Computed values

harmonic transition-state theory on optB88-vdW//rev-vdW-DF2 predicts that the reaction TiI(a) → Ti(a) + I(a) on Ti5Si3(0001) with a mixed Si/Ti termination (remark: the same calculation in rev-vdW-DF2 missed its lab check on barriers; the program warned about an electronic state; the saddle has no imaginary mode on a rigid slab) has a log10(k_rev/s⁻¹) at 300 °C, per site at unit coverages of 8.5. rev-vdW-DF2//r²SCAN+rVV10 gives the reaction N-SiH3* + H → N-SiH2* + H2 (hydrogen abstraction by a radical; following N-H* + SiH3(NiPr2) → N-SiH3* + HNiPr2; the grafted Si is bonded to one NH of the surface) on β-Si3N4(0001) bearing 6.0 NH2 groups and 6.0 NH groups per nm² (cell cross-section 1.50 nm² parallel to the surface) (remark: not checked against measurements) an E(separated products) − E(separated reactants) of -0.87 eV, an E(adsorbed products) − E(separated reactants), before desorption of -0.92 eV and an E_des (product) of 0.05 eV. DFT (PBEsol) gives C_1 on Ti(0001) (remark: the program warned about an electronic state) an adatom–Ti bond length (shortest) at the lowest-barrier diffusion transition state of 1.95 Å, a height above the topmost atom of the clean surface at the saddle point of the lowest-barrier hop of 0.94 Å and a magnitude of the adatom's Hirshfeld spin moment at the transition state of the lowest-barrier hop of 0.00 μ_B. r2SCAN meta-GGA gives an O atom (bonded to 4 Zn at 1.93 to 2.03 Å) in In-Zn-O in the amorphous phase (In:Zn at. ratio 1:5) (no defects, quench #2) (remark: such values missed their lab check; a learned potential made the glass) a nuclear quadrupole coupling constant C_Q of ¹⁷O of -2.14 MHz and an asymmetry ηQ of the quadrupole coupling tensor of 0.41. r²SCAN+rVV10//rev-vdW-DF2 predicts that CHCHCHCHCHO* + O* -> CHCHCCHCHO* + OH* on Cu (111) (remark: not checked against measurements) has a ΔE of reaction with adsorbates at infinite separation of -0.18 eV. HSE06 on r²SCAN geometries predicts that GaN (P63mc) with Ge on 6.25% of the N sites (2.7×10²¹ cm⁻³) (periodic array of neutral dopants, at the undoped r2SCAN lattice, no spin-orbit coupling) (remark: not checked against measurements; the valence band edge is ill-defined) has a computed mean energy of the minority-spin Ge p level in the gap (above the valence band edge) of 0.91 eV, a computed bottom of the minority-spin Ge p level in the gap (above the valence band edge) of 0.47 eV, a computed top of the minority-spin Ge p level in the gap (above the valence band edge) of 1.38 eV, a filling of the minority-spin Ge p level in the gap of 100 % and a share on Ge of the minority-spin Ge p level in the gap of 32 %. r2SCAN meta-GGA gives Co–vacancy pair on the Si sublattice in cubic CoSi [P213, #198] (remark: this method missed its lab check on diffusion in compounds; uses lower magnetic states in which it wasn't relaxed) an effective defect formation energy in the stoichiometric compound at 300 °C of 2.27 eV. rev-vdW-DF2 predicts that Si-terminated IrSi(011) slab (axes b < a < c) carrying adsorbed SiI3CH2CHCH2 has a shortest C-Ir distance (adsorbate C, surface Ir) of 2.18 Å, a shortest C-Si distance (adsorbate C, surface Si) of 1.90 Å, a shortest I-Ir distance (adsorbate I, surface Ir) of 2.92 Å, a shortest I-Si distance (adsorbate I, surface Si) of 3.13 Å, an adsorbate C–C bond length of 1.53 Å and an internal C-Si bond length of the adsorbate of 1.90 Å.